First-principles data

dissociation of adsorbed CH3CO into adsorbed CH2CO and H on Ru(10-15) by harmonic transition-state theory on r²SCAN+rVV10//rev-vdW-DF2 (remark: the same calculation in rev-vdW-DF2 missed its lab check on barriers) => lg(k_fwd/s⁻¹) at 200 °C 10.3, lg(k_fwd/s⁻¹) at 300 °C 10.7, lg(k_fwd/s⁻¹) at 400 °C 10.9, log10(k_rev/s⁻¹) at 300 °C, per site at unit coverages 6.6
dissociation of adsorbed Mo(C2H5)F into adsorbed Mo(C2H5) and F on Mo(110) by harmonic transition-state theory on optB88-vdW//rev-vdW-DF2 (remark: the same calculation in rev-vdW-DF2 missed its lab check on barriers) => lg(k_fwd/s⁻¹) at 200 °C 5.6, lg(k_fwd/s⁻¹) at 300 °C 6.8, lg(k_fwd/s⁻¹) at 400 °C 7.7, log10(k_rev/s⁻¹) at 300 °C, per site at unit coverages 11.2